First-principles data

Within HLE16, O₇PbSi₂Zr in C2 (lattice parameters set to CaZrSi₂O₇ values) is found to have a calculated VBM–CBM gap of 4.17 eV.
F₆FeGaRb in P312 was studied in HSE06, where its net spin moment equals 0.44 μ_B/atom.
Within PBEsol, tetrabasic lead sulfate (O₈Pb₅S) ((001) plane strained biaxially by +2%) is found to have a largest S–ligand distance in the first coordination shell of 1.502 Å and a strain along the (001) plane normal of -1.624 %.
La₃RuSn in Pm-3m was studied in PBEsol+DMFT, where its largest long-lived d-shell local moment in the paramagnetic state equals 0.055 Bohr magnetons, its largest instantaneous d-shell magnetic moment equals 1.436 Bohr magnetons and its quasiparticle mass enhancement equals 1.012.
Within r2SCAN, InPd₆Te in P4/mmm (uniaxially strained by +2% along [110]) is found to have an average DOS within approximately ±0.2 eV of the Fermi level of 0.449 states/eV per atom, an elastic strain energy of 2.303 meV/atom and a tension-positive uniaxial stress of 2.151 GPa.
LiVC2O6 in R-3 was studied in PBEsol, where its transverse wave speed c_T in a polycrystalline solid equals 3.663 km/s and its elastic-constant Debye temperature T_D equals 580.1 K.
Within SevenNet-0 (machine-learned potential), Ni₅Pt in P-62m is found to have an average volume per atom of 11.7 Å3/atom.
Within PET-OMat-S (machine-learned potential), Ag2CuAl9 in C2/m is found to have a formation energy from the elements of 0.02 eV per atom.
C7H3IN4 in P21 was studied in HISS, where its calculated VBM–CBM gap equals 3.78 eV.
ordered TiP₀.₅Sb₀.₅ in P6₃/mmc was studied in LAK, where its R at 589 nm equals 42.53 %, its index of refraction at 589 nm equals 3.221, its extinction coefficient at 589 nm equals 2.145, its index of refraction at 193 nm equals 1.758 and its extinction coefficient at 193 nm equals 2.329.
AlNi₅Se₂ in I4/mmm ((001) plane strained biaxially by +2.25%) was studied in r2SCAN+D3(BJ), where its strain along the (001) plane normal equals -2.470 %.
perovskite ferrous titanate in Pnma was studied in PBEsol (remark: not the ground state), where its net spin moment equals 0.80 μ_B/atom.